Computed values

| crystal | space group | system | method | result |
|---|---|---|---|---|
| rhombohedral Mn3SnN | R-3m, no. 166 | N-site C (C_N), 1-in-6 replacement | DFT-PBE | lattice parameter a 5.535 Å; cell length c 7.076 Å; mean dopant–neighbour distance over the 6 closest atoms 1.997 Å; relative change in volume per atom -0.660 % |
| orthorhombic Fe5Co (010) | Cmmm, no. 65 | d_slab = 6.0 Å | MEAM (force field) | surface formation energy 2.31 J/m^2 |
| monoclinic Ge2SiN4 | Cc, no. 9 | neutral Li in an interstitial position (Li_i), 28 atoms per supercell, pure elements as reference | DFT-PBEsol | formation energy 2.80 eV |
| orthorhombic WGeSi | Cmcm, no. 63 | neutral Ge antisite on the Si site (Ge_Si), 36 atoms per supercell, pure elements as reference | PET-MAD-S 1.6 (machine-learned potential) | formation energy 0.62 eV |